Calculated properties

Within ωB97X-D3(BJ), the abstraction transition state of Ga(C2H5)3(g) + Cl(g) → Ga(CH3CH)(C2H5)2(g) + HCl(g) (doublet path) is found to have a breaking C–H bond length of 1.63 Å, a C-H Mayer bond order (breaking bond) of 0.24, a bond-forming Cl···H distance of 1.40 Å and a Mayer bond index for the forming Cl-H bond of 0.71.
the reactant complex of the gas-phase abstraction Ir(MeCp)(chd) + F → Ir(cyclo[CH2CHCHCHCHCH])(MeCp) + HF (doublet; chd: 1,3-cyclohexadiene) was studied in ωB97X-D3(BJ), where its interatomic distance R(C-H) for the bond cleaved during the reaction equals 1.10 Å, its MBO(C–H) for the bond broken during the reaction equals 0.92, its separation of the fluorine and hydrogen atoms between which the reaction forms a bond equals 2.20 Å and its MBO(F–H) for the bond formed during the reaction equals 0.00.
the transition state of the gas-phase abstraction Pt(MeCp)(CH3)3 + CF3 → Pt(MeCp)(CH2)(CH3)2 + CHF3 (doublet path) was studied in ωB97X-D3(BJ), where its breaking C–H bond length equals 1.28 Å, its C-H Mayer bond order (breaking bond) equals 0.64, its bond-forming C···H distance equals 1.44 Å and its Mayer bond index for the forming C-H bond equals 0.41.
the transition state of the gas-phase abstraction Ir(Me-amd)(CO)2 + Cl → Ir(CH3NC(CH2)NCH3)(CO)2 + HCl (doublet path; Me-amd: N,N'-dimethylacetamidinate) was studied in ωB97X-D3(BJ), where its breaking C–H bond length equals 1.39 Å, its C-H Mayer bond order (breaking bond) equals 0.45, its bond-forming Cl···H distance equals 1.57 Å and its Mayer bond index for the forming Cl-H bond equals 0.53.
the reactant complex of the gas-phase abstraction Cu(dmap)2 + CH3 → Cu(CH3N(CH3)CHCH(CH3)O)(dmap) + CH4 (singlet; dmap: 1-dimethylamino-2-propoxide) was studied in ωB97X-D3(BJ), where its interatomic distance R(C-H) for the bond cleaved during the reaction equals 1.10 Å, its MBO(C–H) for the bond broken during the reaction equals 0.90, its separation of the carbon and hydrogen atoms between which the reaction forms a bond equals 2.59 Å and its MBO(C–H) for the bond formed during the reaction equals 0.00.
Within ωB97X-D3(BJ), the reactant complex of the gas-phase abstraction Cu(P(CH3)3)(acac) + O → Cu(CH3C(O)CHC(CH2)O)(P(CH3)3) + OH (triplet; acac: acetylacetonate) is found to have an interatomic distance R(C-H) for the bond cleaved during the reaction of 1.10 Å, a MBO(C–H) for the bond broken during the reaction of 0.95, a separation of the oxygen and hydrogen atoms between which the reaction forms a bond of 5.02 Å and a MBO(O–H) for the bond formed during the reaction of 0.00.
the reactant complex of the gas-phase abstraction Rh(EtCp)(CO)2 + CH3 → Rh(cyclo[C(CHCH3)CHCHCHCH])(CO)2 + CH4 (doublet) was studied in ωB97X-D3(BJ), where its interatomic distance R(C-H) for the bond cleaved during the reaction equals 1.10 Å, its MBO(C–H) for the bond broken during the reaction equals 0.93, its separation of the carbon and hydrogen atoms between which the reaction forms a bond equals 2.89 Å and its MBO(C–H) for the bond formed during the reaction equals 0.00.
the reactant complex of the gas-phase abstraction Rh(acac)(cod) + CH3 → Rh(cyclo[CH2CH2CHCHCH2CHCHCH])(acac) + CH4 (doublet; acac: acetylacetonate, cod: 1,5-cyclooctadiene) was studied in ωB97X-D3(BJ), where its interatomic distance R(C-H) for the bond cleaved during the reaction equals 1.10 Å, its MBO(C–H) for the bond broken during the reaction equals 0.93, its separation of the carbon and hydrogen atoms between which the reaction forms a bond equals 2.87 Å and its MBO(C–H) for the bond formed during the reaction equals 0.00.
Within ωB97X-D3(BJ), the gas-phase abstraction reaction between Ta(N(CH3)2)5 and OH producing Ta(CH3NCH2)(N(CH3)2)4 plus H2O is found to have a length of the first reactant's carbon–hydrogen bond undergoing reaction of 1.11 Å, a Mayer bond order of the reacting C-H bond in the first reactant of 0.95, a Hirshfeld charge of Ta in the first reactant of 0.73 e and a partial charge on the reacting carbon atom of the first reactant (Hirshfeld) of -0.07 e.